Calculated properties

formula & symmetry & functional & result & measured \\
\hline
In$_4$P$_2$AsSb & #8 & PET-OMat-S (machine-learned potential) & shear modulus (VRH average) 25.06 GPa; aggregate Young's modulus Y (VRH) 63.89 GPa; Poisson's ratio (Hill) 0.275; calculated Vickers hardness (empirical relation) 3.784 GPa; speed of sound (longitudinal, polycrystalline) 4.006 km/s; polycrystalline transverse sound velocity 2.233 km/s & - \\
CuCo & #194 & MEAM (force field) & shear modulus (VRH average) 62.59 GPa; aggregate Young's modulus Y (VRH) 169.8 GPa; elastic tensor component C$_{11}$ 296.1 GPa; elastic tensor component C$_{12}$ 152.8 GPa; elastic tensor component C$_{13}$ 147.9 GPa; elastic tensor component C$_{33}$ 286.2 GPa & - \\
Zr$_2$Hf$_2$Si$_4$Se$_3$S & #107 & PET-OMAD-S (machine-learned potential) & shear modulus (VRH average) 75.97 GPa; aggregate Young's modulus Y (VRH) 187.3 GPa; Γ-point frequency of the computational cell's topmost phonon branch 369.6 cm-1; energy relative to the composition-weighted average of HfZrSi$_2$S$_2$ and HfZrSi$_2$Se$_2$ in their P4mm forms 8.387 meV/atom; Poisson's ratio (Hill) 0.233; speed of sound (longitudinal, polycrystalline) 5.465 km/s & - \\
ordered Ta$_{0.2}$Nb$_{0.8}$N & #38 & PET-OMat-S (machine-learned potential) & shear modulus (VRH average) 213.5 GPa; aggregate Young's modulus Y (VRH) 524.4 GPa; Poisson's ratio (Hill) 0.228 & - \\
TiHfNi$_2$O$_6$ & #146 & r2SCAN & shear modulus (VRH average) 81.45 GPa; aggregate Young's modulus Y (VRH) 213.5 GPa; maximum spin magnetic moment on a single atom 1.649 Bohr magnetons; energy relative to the composition-weighted average of NiTiO$_3$ and NiHfO$_3$ in their R$\bar{3}$ forms 1.711 meV/atom; Poisson's ratio (Hill) 0.310; speed of sound (longitudinal, polycrystalline) 6.559 km/s & - \\
Ta & Im-3m & MACE-MPA-0 (machine-learned potential) & shear modulus (VRH average) 34.27 GPa; aggregate Young's modulus Y (VRH) 97.33 GPa; elastic tensor component C$_{11}$ 240.6 GPa; elastic tensor component C$_{12}$ 183.9 GPa; elastic tensor component C$_{44}$ 38.94 GPa; Poisson's ratio (Hill) 0.420 & shear modulus 68.65 GPa, Young's modulus 186 GPa (wire), C11 266 GPa (bcc, 298 K), C12 161 GPa (bcc, single crystal, 298 K), C44 82.6 GPa (single crystal), Poisson's ratio 0.35 (annealed) \\
Al$_3$CuNi & #156 & PET-OMat-S (machine-learned potential) & shear modulus (VRH average) 78.20 GPa; aggregate Young's modulus Y (VRH) 192.6 GPa; elastic tensor component C$_{11}$ 220.9 GPa; elastic tensor component C$_{12}$ 77.07 GPa; elastic tensor component C$_{13}$ 51.94 GPa; elastic tensor component C$_{33}$ 273.5 GPa & - \\
ScInAl2O6 & R3 & PBEsol & shear modulus (VRH average) 101.6 GPa; aggregate Young's modulus Y (VRH) 257.7 GPa; elastic tensor component C$_{11}$ 378.0 GPa; elastic tensor component C$_{12}$ 167.4 GPa; elastic tensor component C$_{13}$ 96.62 GPa; elastic tensor component C$_{33}$ 251.4 GPa & - \\
Al$_5$Ni & #10 & PET-OMat-S (machine-learned potential) & shear modulus (VRH average) 34.56 GPa; aggregate Young's modulus Y (VRH) 92.79 GPa; Poisson's ratio (Hill) 0.343; speed of sound (longitudinal, polycrystalline) 6.336 km/s; polycrystalline transverse sound velocity 3.100 km/s; Debye temperature Θ$_D$ from the average sound velocity 421.3 K & - \\
PtNi$_3$Co$_2$Fe$_2$ & #107 & PET-OMat-S (machine-learned potential) & shear modulus (VRH average) 69.09 GPa; aggregate Young's modulus Y (VRH) 183.3 GPa; Γ-point frequency of the computational cell's topmost phonon branch 269.0 cm-1; energy relative to the composition-weighted average of FeCoNi$_2$ and FeCoPt$_2$ in their P4mm forms -14.19 meV/atom & - \\
Co$_9$TaTi$_2$ & #123 & EAM (force field) & shear modulus (VRH average) 64.09 GPa; aggregate Young's modulus Y (VRH) 171.3 GPa; elastic tensor component C$_{11}$ 220.7 GPa; elastic tensor component C$_{12}$ 156.6 GPa; elastic tensor component C$_{13}$ 149.1 GPa; elastic tensor component C$_{33}$ 218.0 GPa & - \\
GeC$_7$ & #215 & PBEsol & shear modulus (VRH average) 319.9 GPa; aggregate Young's modulus Y (VRH) 727.9 GPa; mixing enthalpy (reference states: Ge and C, both in space group Fd$\bar{3}$m) 690.6 meV/atom; Poisson's ratio (Hill) 0.138; calculated Vickers hardness (empirical relation) 48.30 GPa; speed of sound (longitudinal, polycrystalline) 12.87 km/s & - \\
Cu$_2$LiNaO$_4$ & #2 & PBE & shear modulus (VRH average) 34.20 GPa; aggregate Young's modulus Y (VRH) 87.98 GPa; Γ-point frequency of the computational cell's topmost phonon branch 629.3 cm-1; energy relative to the composition-weighted average of NaCuO$_2$ and LiCuO$_2$ in their C2/m forms 22.97 meV/atom; Poisson's ratio (Hill) 0.286; speed of sound (longitudinal, polycrystalline) 5.247 km/s & - \\
ordered KCl$_{0.6}$Br$_{0.4}$ & #71 & PBEsol & shear modulus (VRH average) 9.38 GPa; aggregate Young's modulus Y (VRH) 23.94 GPa & - \\
CoFe$_3$ & #51 & PET-OMat-S (machine-learned potential) & shear modulus (VRH average) 89.15 GPa; aggregate Young's modulus Y (VRH) 224.6 GPa & - \\
AgCuAs2S2 & Pmn21 & PET-OMat-S (machine-learned potential) & shear modulus (VRH average) 17.57 GPa; aggregate Young's modulus Y (VRH) 47.73 GPa & - \\